Simulation summary

| Formula | Space group | System | Functional | Remark | Result |
|---|---|---|---|---|---|
| MoC | P6̄m2 | sodium diffusing interstitially | optB86b-vdW on r2SCAN geometries | not checked against measurements | migration barrier (within the (001) plane) 0.75 eV; migration barrier (in all three dimensions) 1.42 eV; solution energy at the highest saddle (against bulk Na) 11.12 eV |
| diffusion of the interstitial F in bulk NiSi2 | - | - | r2SCAN meta-GGA | this method missed its lab check | migration barrier 0.98 eV |